[rev-vdW-DF2] ZnCl* + * → Zn* + Cl* on Ir(111), with * a surface site: Zn-Cl bond length in the transition state (breaking bond) = 3.80 Å, magnitude of the imaginary frequency at the transition state in the rigid-slab approximation = 55 cm^-1, net adsorbate charge at the transition state from Bader analysis = 0.03 e, ZPVE correction to the forward barrier height = -0.01 eV